DFT results

compound, system, method, result
"HfO2 + 6.25 at.% Mg + 6.25 at.% Mo (cation basis), orthorhombic Pbca, antipolar", "stress-free, one quasi-random Hf28Mg2Mo2O64 cell", r2SCAN+rVV10, average Bader charge per Mg atom 1.78 e; average Bader charge per Hf atom 2.73 e; average Bader charge per Mo atom 2.86 e; average Bader charge per O atom -1.34 e
Mg-W co-doped wurtzite AlN with 12.5% Mg and 4.17% W on the cation sites, "stress-free, one quasi-random Al40Mg6W2N48 cell", r2SCAN+rVV10, average Bader charge per Mg atom 1.70 e
tetragonal (P42/nmc) Hf0.25Zr0.75O2 with Mg on 3.12% of the cation sites and compensating vacancies on 1.56% of the O sites, "stress-free, one quasi-random Zr24Hf7MgO63 cell", r2SCAN+rVV10, average Bader charge per Mg atom 1.77 e; average Bader charge per Zr atom 2.69 e; average Bader charge per Hf atom 2.74 e; average Bader charge per O atom -1.36 e
Mg-doped antipolar orthorhombic Pbca ZrO2 with 6.25% Mg on the cation sites and 3.12% charge-compensating O vacancies on the O sites, "clamped to the polar phase's (001) plane at -2% biaxial strain, in its own lowest orientation, one quasi-random Zr30Mg2O62 cell", r2SCAN+rVV10, average Bader charge per Mg atom 1.77 e; average Bader charge per Zr atom 2.68 e; average Bader charge per O atom -1.35 e